| Crystal | Space group | System | Method | Remark | l = 1 component of the spin population in the atom's PAW sphere [electrons] |
|---|---|---|---|---|---|
| α-quartz silicon(IV) oxide | P3$_{2}$21 | Se substitutional on O, charge -1, spin 1/2, about C1 symmetry, nucleus: O with 2 Si at 1.61 to 1.62 Å, 4.97 Å from the atom with the most spin | HSE06 | this charge is never the stable one | 0.005 |